First-principles data

PBE run on hexagonal WC [P-6m2], +0.5% biaxial strain in the (0001) plane finished: electronic DOS in a window of about ±0.2 eV centered on the Fermi energy = 0.149 states/eV per atom, energy difference ΔE with respect to the unstrained lattice = 1.390 meV/atom, average in-plane stress (tensile positive) = 4.248 GPa, mean Fermi velocity ⟨vF⟩ = 4.991 10⁵ m/s
PBEsol run on Ir3Co7 [P3m1], -0.5% biaxial strain in the (0001) plane finished: electronic DOS in a window of about ±0.2 eV centered on the Fermi energy = 1.027 states/eV per atom, spin polarisation near the Fermi level = -19.07 %, largest on-site spin moment = 1.636 μ_B, energy difference ΔE with respect to the unstrained lattice = 1.202 meV/atom, average in-plane stress (tensile positive) = -3.141 GPa
PBE run on Sn3SiGe4 [R3], biaxially strained by -1% in the (0001) plane finished: electronic DOS in a window of about ±0.2 eV centered on the Fermi energy = 0.356 states/eV per atom, energy difference ΔE with respect to the unstrained lattice = 1.089 meV/atom, average in-plane stress (tensile positive) = -0.666 GPa
PBEsol run on fluorite IrO2 [Fm-3m] finished: electronic DOS in a window of about ±0.2 eV centered on the Fermi energy = 0.468 states/eV per atom, mean Fermi velocity ⟨vF⟩ = 4.627 10⁵ m/s, energy difference ΔE vs. the rutile-type polymorph = 411.9 meV/atom
RPBE run on VHfSSe3 [P3m1], +2% uniaxial strain along [11-20] finished: electronic DOS in a window of about ±0.2 eV centered on the Fermi energy = 0.323 states/eV per atom, spin polarisation near the Fermi level = 71.36 %, largest on-site spin moment = 1.213 μ_B
PBE run on VMnP [P4/nmm], +3% equibiaxial strain in (110), other strain components zero (remark: doubtful) finished: electronic DOS in a window of about ±0.2 eV centered on the Fermi energy = 0.834 states/eV per atom, spin polarisation near the Fermi level = -31.85 %, largest on-site spin moment = 1.690 μ_B, energy difference ΔE with respect to the unstrained lattice = 31.63 meV/atom, average in-plane stress (tensile positive) = 12.77 GPa
PBE+D3(BJ) run on Hg2AsBr [R-3m], on the lattice of Hg2PBr finished: electronic DOS in a window of about ±0.2 eV centered on the Fermi energy = 0.340 states/eV per atom, mean Fermi velocity ⟨vF⟩ = 6.861 10⁵ m/s
PBEsol run on Cu2As [P4/nmm] finished: electronic DOS in a window of about ±0.2 eV centered on the Fermi energy = 0.327 states/eV per atom
optB88-vdW run on NaCl-type LaAs, uniaxial [110] strain of +1.5%, laterally clamped (remark: doubtful) finished: electronic DOS in a window of about ±0.2 eV centered on the Fermi energy = 0.100 states/eV per atom
PBE run on TiNiAl2 [Fm-3m] finished: electronic DOS in a window of about ±0.2 eV centered on the Fermi energy = 1.032 states/eV per atom, mean Fermi velocity ⟨vF⟩ = 2.159 10⁵ m/s, spin polarisation near the Fermi level = 12.24 %, Voigt–Reuss–Hill shear modulus = 14.01 GPa, Young's modulus (Voigt–Reuss–Hill average) = 40.46 GPa, C11 = 123.5 GPa
r2SCAN run on FeNi2RuSi4 [Pm], at p = 6 GPa finished: electronic DOS in a window of about ±0.2 eV centered on the Fermi energy = 0.330 states/eV per atom
LDA run on WC-type MoN [P-6m2], uniaxial [1-100] strain of +2%, laterally clamped finished: electronic DOS in a window of about ±0.2 eV centered on the Fermi energy = 0.539 states/eV per atom, mean Fermi velocity ⟨vF⟩ = 6.274 10⁵ m/s, energy difference ΔE with respect to the unstrained lattice = 8.104 meV/atom, σ (uniaxial, tension positive) = 12.81 GPa